Computed values

[rev-vdW-DF2] dissociation of adsorbed AlH2Br into adsorbed AlHBr and an adsorbed H atom on Al-terminated γ-TiAl(110) (remark: this method missed its lab check): saddle-point energy with respect to the gaseous reactant = -2.02 eV
[ωB97M-V/C-PCM//B3LYP-D4] aqueous cleavage of the Si-O bond of Si(OH)3-OCH3 (a cluster model of deposited SiO2) by OH⁻, 3 further explicit waters, etchant at 1 mol/L, associative path (remark: this method missed its lab check): Gibbs free energy of activation ΔG‡ at 25 °C for the greatest climb from the reactants or any previously reached minimum = 46.2 kJ mol⁻¹, log10(k_Eyring/s⁻¹) per bond at 25 °C with 1 mol/L etchant = 4.7
[HISS] ZnGaInO4 (space group P2/m, No. 10), N-for-O substitution (N(O)), with its cations ordered, on the O site with 2 Ga + 2 Zn neighbours at a mean 2.03 Å, net spin 1 μB at charge 0 and 0 μB at charge -1 (remark: such values missed their lab check): Franck–Condon energy EFC in final charge state 0, from the ground-state geometry of initial charge state -1 = 1.27 eV, Huang–Rhys factor on the q = 0 potential energy surface, starting from the q = -1 structure = 43, effective vibrational quantum ħΩ at charge 0 along the generalized coordinate Q between charge states 0 and -1 = 25 meV, Franck–Condon energy EFC in final charge state -1, from the ground-state geometry of initial charge state 0 = 1.34 eV, Huang–Rhys factor on the q = -1 potential energy surface, starting from the q = 0 structure = 41, effective vibrational quantum ħΩ at charge -1 along the generalized coordinate Q between charge states 0 and -1 = 29 meV
[r2SCAN+rVV10] hydroxylated monoclinic ZrO2(-111), with 4.5 bridging OH per nm², carrying the product of O-H* + Ru(tmm)(CO)3 → O-Ru(CO)3(tmm·H)*, H2 adsorbed, 1.33 nm² cell: change in surface dipole moment per simulation cell upon adsorption (positive when its positive end faces outward) = 0.05 e Å, zero-point energy correction to the adsorption energy = 0.10 eV, ΔS_ads^harm at 250 °C, 1 bar = -94 J/(mol K)
[PBEsol on r2SCAN geometries] MoSi2 (space group I4/mmm), Ni on Mo's site at the stacking fault on (110), with a shift of 1/4[1-11] (remark: not checked against measurements): E_seg at the site nearest the fault plane, negative for binding = 0.531 eV, E_seg at the most stable site near the fault, negative for binding = -0.159 eV
[r2SCAN ΔSCF on r2SCAN+rVV10 geometries] bare NiSi(010), in the setting Pnma, whose b is the shortest axis, surface Ni atom (bonded to 5 Si, and to Cl of the adsorbate; level with the adsorbate-free surface's top heavy atom) beside intact adsorbed MoCl5, coverage 0.89 per nm² (remark: its lab check passed, but had no case like this; the thin slab distorts; the surface is metastable, as it has a lower form; partly dissociated, with a bond stretched by over 18%; at best metastable, as a reacted form is lower): Ni 2p3/2 core-level shift with respect to the substrate line = -1.13 eV, Ni 2p3/2 CLS in the initial-state approximation, relative to the substrate peak = -0.94 eV, final-state contribution to the Ni 2p3/2 core-level shift relative to the substrate peak = -0.19 eV
[ωB97M(2)//PBE0-D3(BJ)] gas-phase reaction SiH3N(C(CH3)(NCH3))(CH3) → SiHN(C(CH3)(NCH3))(CH3) + H2 (remark: not checked against measurements): molar enthalpy of reaction at 298 K = 117.6 kJ mol⁻¹
[LAK on r2SCAN geometries] InN (space group P6_3mc, No. 186), 30° Shockley partial dislocation on the basal plane, Burgers vector 1/3⟨1-100⟩, line along ⟨11-20⟩, glide plane (0001), core structure: glide set, unreconstructed, dipole array with cores 17 Å apart (remark: not checked against measurements; the cell has little or no gap, so it may not be converged): total energy per unit length of dislocation line, E_core + Eel + ESF, In/N core average = 0.554 eV/Å
[HSE06 ΔSCF on r2SCAN+rVV10 geometries] hydroxylated α-cristobalite SiO2(101) (single silanols, 4.9 OH/nm²), C atom (in C9H23HfN2O; bonded to 3 H and N; 3.0 Å above the adsorbate-free surface's top heavy atom) of the adsorbed product of the step O-Hf(NEtMe)3* + iPrOH → O-Hf(NEtMe)2(OiPr)* + HNEtMe (earlier: Hf(NEtMe)4 binds at O-H and loses NEtMe as HNEtMe), coverage 0.61 per nm² (remark: not checked against measurements; the product may have lower forms): C 1s core-electron binding energy (CEBE) relative to that of C with 3 H and one N as bonded neighbors in the free TEMAH molecule = 0.27 eV
[r2SCAN] wurtzite GaN (space group P6_3mc, No. 186), vacancy–As defect pair (V(Ga)–As(N)), net spin 1 μB at charge 0 and 0 μB at charge -1 (remark: the same atoms are lower as another defect; it has rearranged away from the named sites; one charge is never the lowest (negative U); such values missed their lab check): Franck–Condon energy EFC in final charge state 0, from the ground-state geometry of initial charge state -1 = 1.40 eV
[rev-vdW-DF2] Al(C2H5)I* → Al(C2H5)* + I* on Al/Sc-terminated Al3Sc(111) (remark: this method puts whole depositions too far uphill): surface reaction energy ΔE, each adsorbate in its own cell = -0.12 eV
[ωB97M-V//r2SCAN+rVV10] AlN(0001):H, reaction GaH(g) + H* → GaH2* (insertion in a surface bond) at a surface Al atom, H on three top atoms in four, 1.00 nm² cell (remark: not checked against measurements): adsorption energy before reaction (negative if bound) = -2.61 eV, energy of reaction, from isolated reactants to product = -2.60 eV
[binary-encounter-Bethe (BEB) theory on Hartree-Fock orbitals with an ωB97M-V threshold] gaseous Zn(SiCl3)Cl, name: chloro(trichlorosilyl)zinc (remark: not checked against measurements): total electron-impact ionization cross section at 12 eV = 0.201 Å², total electron-impact ionization cross section at 15 eV = 1.82 Å², total electron-impact ionization cross section at 20 eV = 5.95 Å², total electron-impact ionization cross section at 30 eV = 11.5 Å², total electron-impact ionization cross section at 50 eV = 16.0 Å², total electron-impact ionization cross section at 70 eV = 16.9 Å²
[r2SCAN+rVV10] polar orthorhombic (Pca21) HfO2 with Si on 3.12% of the cation sites, stress-free, one quasi-random Hf31SiO64 cell: mean strain-clamped static permittivity, electronic plus ionic = 22.3, κ along the long axis a (static, fixed strain) = 19.3, low-frequency dielectric constant along [010], clamped cell = 25.0, κ along the polar axis c (static, fixed strain) = 22.6
[DD-PBE0] O-vacancy defect in a-In-Ga-Zn-O of metal composition In:Ga:Zn = 2:1:1 (atomic), Fermi level at the conduction band minimum, against ½O2 (remark: a learned potential made the glass; not checked against measurements): standard deviation among samples of the formation energy at the energetically most favorable site, charge +2 = 0.14 eV, standard deviation among samples of the formation energy at the energetically most favorable site, charge 0 = 0.26 eV
[r2SCAN+SOC + Boltzmann transport with a constant mean free path] Tl2Pd3Se2 (space group R-3m, No. 166), r2SCAN structure (remark: the same calculation in r2SCAN missed its lab check): Hall carrier density at 295 K from the absolute value of the average Hall coefficient = 4.37 ×10²² cm⁻³, ratio of Hall mobility to mean free path (in nm) at 295 K = 0.546 cm² V⁻¹ s⁻¹
[scalar-relativistic ωB97M-V] an isolated pair of neutral I and Hg atoms, lowest electronic state found, head-on collision, by centre-of-mass energy (remark: not checked against measurements): closest-approach distance at 1000 eV = 0.780 Å, closest-approach distance at 3000 eV = 0.573 Å
[a collision-limit estimate on ωB97M(2)//PBE0-D3(BJ)] gas-phase reaction [Mg(iPr)2]2 → 2 Mg(iPr)2 (remark: not checked against measurements): log10 of the upper-bound first-order rate constant (s⁻¹) in the high-pressure limit at 200 °C = 8.2, log10 of the upper-bound first-order rate constant (s⁻¹) in the high-pressure limit at 300 °C = 10.2, log10 of the upper-bound first-order rate constant (s⁻¹) in the high-pressure limit at 400 °C = 11.6
[RPBE//r2SCAN+rVV10] H-covered Si(001)-2×1, with one As atom just under the site, reaction H* + H* → H2(g) (recombinative desorption) at neighbouring atoms of two dimers in one row (Si-H and Si-H), 2.36 nm² cell (remark: r2SCAN+rVV10 missed its lab check on barriers): reaction barrier = 1.49 eV, reverse barrier from the adsorbed products = 0.43 eV
[ωB97M-V//ωB97X-D3(BJ)] the gas-phase dissociation CF2⁻ → CF + F⁻ (remark: not checked against measurements): E_diss at 0 K = 2.19 eV
[HSE06 + Boltzmann transport with a constant mean free path] L21 InZrAu2, r2SCAN structure (remark: the same calculation in r2SCAN missed its lab check): Hall carrier density at 295 K from the absolute value of the average Hall coefficient = 1.46 ×10²² cm⁻³, ratio of Hall mobility to mean free path (in nm) at 295 K = 2.95 cm² V⁻¹ s⁻¹
[r2SCAN] Ir (space group Fm-3m, No. 225), in uniaxial strain normal to (100), lateral lattice held (remark: past the first instability in r2SCAN): deformation energy ΔE at 12% strain in tension = 310.4 meV atom⁻¹, deformation energy ΔE at 15% strain in tension = 450.8 meV atom⁻¹, deformation energy ΔE at 18% strain in tension = 602.2 meV atom⁻¹, deformation energy ΔE at 21% strain in tension = 759.0 meV atom⁻¹, deformation energy ΔE at 24% strain in tension = 917.2 meV atom⁻¹, deformation energy ΔE at 27% strain in tension = 1074.0 meV atom⁻¹
[r2SCAN] AlRu (space group Pm-3m, No. 221), decohesion between adjacent (110) planes, cut between atomic planes 2.11 Å apart, with Ru and Al outermost on both sides (remark: r2SCAN probably overstates the clean faces' magnetism): rigid decohesion energy at an opening of 1.05 Å = 2.930 J/m², rigid decohesion energy at an opening of 1.4 Å = 3.663 J/m², rigid decohesion energy at an opening of 1.9 Å = 4.289 J/m², rigid decohesion energy at an opening of 2.6 Å = 4.686 J/m², rigid decohesion energy at an opening of 3.6 Å = 4.852 J/m², unrelaxed W_sep at large separation = 4.893 J/m²
[ωB97X-D3(BJ)] gaseous GeCl3(OAc), name: (acetato)trichlorogermane: shortest center-to-ligand Ge-Cl distance = 2.103 Å, longest center-to-ligand Ge–Cl distance = 2.111 Å, shortest center-to-ligand Ge-O distance = 1.790 Å, longest center-to-ligand Ge–O distance = 2.779 Å, smallest Cl–Ge–Cl bond angle = 109 deg, max. bond angle Cl-Ge-Cl = 112 deg
[rev-vdW-DF2] CH2C(O)N(ads) on Cu(111): C–O bond length in the adsorbate = 1.31 Å
[PBEsol] polar Pca2₁ phase of ZrO2 with 6.25 cat.% Si, stress-free, one quasi-random Zr30Si2O64 cell, uniform polarization reversal with oxygen crossing the cation planes, through Pbcm (remark: not checked against measurements): transition-state energy for polarization switching, relative to the initial polar state = 169.5 meV per formula unit, energy offset of the reversed-polarization state from the starting state, without dopant migration = 0.1 meV per formula unit, c-axis spontaneous polarization, half the polarization change on switching = 79.0 μC/cm2
[r2SCAN on HSE06 geometries] bixbyite In2O3, N–F defect pair (N(O)–F(O)), charge +1, spin 1/2, about C1 symmetry, nucleus: N with 4 In at 2.11 to 2.54 Å, part of the defect and with the most spin (remark: in a test radical the isotropic part was over 25% off the all-electron value): isotropic ¹⁴N hfcc = 50.7 MHz, ¹⁴N anisotropic hyperfine constant b (A∥ = a + 2b) = 37.0 MHz
[HSE06 on r2SCAN geometries] amorphous ternary oxide containing indium and gallium in a mole ratio of 1 to 1, O atom (bonded to 4 In at 2.12 to 2.42 Å), defect-free, quenched sample 4 (remark: such values missed their lab check; a learned potential made the glass): ¹⁷O quadrupolar coupling constant C_Q = 1.87 MHz
[rev-vdW-DF2//r2SCAN+rVV10] Ge(100)-p(2×2) + 4.7 HBr/nm², adsorbed on the bare buckled-dimer surface, removal of one surface atom as GeBr4(g), 1.28 nm² cell (remark: not checked against measurements; a rebuilt layer, which a real surface needn't reach; an upper bound): minimum removal energy over the sites sampled, any ligands coming from the surface = 3.54 eV
[harmonic transition-state theory on rev-vdW-DF2] the reaction Al(CH2CHCH2)(CH3)* → Al(CH2CHCH2)* + CH3* on Al/Ir-terminated IrAl(110) (remark: this method missed its lab check on barriers; the saddle has no imaginary mode on a rigid slab): log₁₀ of the forward rate constant kf (s⁻¹) at 200 °C = 2.5, log₁₀ of the forward rate constant kf (s⁻¹) at 300 °C = 4.3, log₁₀ of the forward rate constant kf (s⁻¹) at 400 °C = 5.5, log10 of the reverse rate coefficient in s⁻¹ per surface site at 300 °C, for unit coverages of the reacting species = 8.2
[scalar-relativistic LDA] an isolated pair of neutral B and Xe atoms, lowest electronic state found, spin-unrestricted (remark: unlike r2SCAN's): excess of α over β electrons at an interatomic distance of 1.5 Å = 1, excess of α over β electrons at an interatomic distance of 1.6 Å = 1
[HSE06 (relaxed in HSE06)] V_O in a-In-Zn-O (In:Zn = 1:1), 162-atom sample no. 1, Fermi level at the conduction band minimum, against ½O2 (remark: a learned potential made the glass; not checked against measurements): minimum formation energy among the sites for charge 0 = 2.34 eV